When Co₂GeSn₂ in No. 69 is calculated with DFT (r2SCAN), the maximum atomic magnetic moment μ_max is 0.55 μ_B, the saturation magnetization is 0.00 T, the absolute spin polarisation at the Fermi level is 0.00 % and the energy change from FM to the most stable non-FM ordering is -14 meV per magnetic atom. When AlB₄CrNiTcV₂ in No. 25 is calculated with DFT (r2SCAN) (remark: the magnetic order is undecided), the maximum atomic magnetic moment μ_max is 0.52 μ_B, the saturation magnetization is 0.14 T, the absolute spin polarisation at the Fermi level is 5 % and the energy change from FM to the most stable non-FM ordering is 1 meV per magnetic atom. When CoCuFeS₄Zn in No. 3 is calculated with r2SCAN+rVV10, the maximum atomic magnetic moment μ_max is 3.43 μ_B, the saturation magnetization is 0.00 T and the energy change from FM to the most stable non-FM ordering is -242 meV per magnetic atom. We ran DFT (r2SCAN) on Mn₅O₁₂Si in No. 65 and found that its maximum atomic magnetic moment μ_max is 2.39 μ_B, its saturation magnetization is 0.00 T and its energy change from FM to the most stable non-FM ordering is -49 meV per magnetic atom. When Ca₃LiN₃Ni₂ in No. 66 is calculated with DFT (r2SCAN) (remark: the magnetic order is undecided), the maximum atomic magnetic moment μ_max is 0.72 μ_B, the saturation magnetization is 0.17 T and the energy change from FM to the most stable non-FM ordering is 0.6 meV per magnetic atom. When AlCMn₂W in No. 123 is calculated with DFT (r2SCAN), the maximum atomic magnetic moment μ_max is 2.86 μ_B, the saturation magnetization is 0.00 T, the absolute spin polarisation at the Fermi level is 0.00 % and the energy change from FM to the most stable non-FM ordering is -75.3 meV per magnetic atom. We ran DFT (r2SCAN) on Al₃Co₄Mn in No. 229 and found that its maximum atomic magnetic moment μ_max is 3.08 μ_B, its saturation magnetization is 0.55 T, its absolute spin polarisation at the Fermi level is 30 % and its energy change from FM to the most stable non-FM ordering is 21 meV per magnetic atom. We ran DFT (r2SCAN) on La5Ta2O12 in C2/m and found that its maximum atomic magnetic moment μ_max is 0.16 μ_B, its saturation magnetization is 0.00 T and its energy change from FM to the most stable non-FM ordering is -9 meV per magnetic atom. When Mn8Co16Si7B in Fm-3m is calculated with DFT (r2SCAN), the maximum atomic magnetic moment μ_max is 3.09 μ_B, the saturation magnetization is 1.33 T, the absolute spin polarisation at the Fermi level is 100 % and the energy change from FM to the most stable non-FM ordering is 92 meV per magnetic atom. We ran DFT (r2SCAN) on MnOS₃Sr₂ in No. 1 and found that its maximum atomic magnetic moment μ_max is 4.21 μ_B, its saturation magnetization is 0.00 T and its energy change from FM to the most stable non-FM ordering is -134 meV per magnetic atom. When Co₄FePbY₁₂ in No. 71 is calculated with DFT (r2SCAN), the maximum atomic magnetic moment μ_max is 2.63 μ_B, the saturation magnetization is 0.00 T, the absolute spin polarisation at the Fermi level is 0.00 % and the energy change from FM to the most stable non-FM ordering is -4 meV per magnetic atom. When Te₄VZr in No. 10 is calculated with r2SCAN+rVV10, the maximum atomic magnetic moment μ_max is 2.39 μ_B, the saturation magnetization is 0.00 T, the absolute spin polarisation at the Fermi level is 0.00 % and the energy change from FM to the most stable non-FM ordering is -23 meV per magnetic atom. We ran DFT (r2SCAN) on Fe₁₀Ge₂Y in No. 139 and found that its maximum atomic magnetic moment μ_max is 2.84 μ_B, its saturation magnetization is 1.71 T, its absolute spin polarisation at the Fermi level is 60 % and its energy change from FM to the most stable non-FM ordering is 13 meV per magnetic atom. We ran r2SCAN+U+rVV10 on CrTiF8 in P-1 (remark: the magnetic order is undecided) and found that its maximum atomic magnetic moment μ_max is 1.56 μ_B, its saturation magnetization is 0.19 T and its energy change from FM to the most stable non-FM ordering is 0.0 meV per magnetic atom. We ran DFT (r2SCAN) on Gd₂Ge₂O₇ in No. 1 (remark: the magnetic order is undecided) and found that its maximum atomic magnetic moment μ_max is 6.88 μ_B, its saturation magnetization is 0.00 T and its energy change from FM to the most stable non-FM ordering is -1 meV per magnetic atom. When CaIr₂O₅ in No. 6 is calculated with DFT (r2SCAN), the maximum atomic magnetic moment μ_max is 0.54 μ_B, the saturation magnetization is 0.00 T, the absolute spin polarisation at the Fermi level is 0.00 % and the energy change from FM to the most stable non-FM ordering is -10 meV per magnetic atom.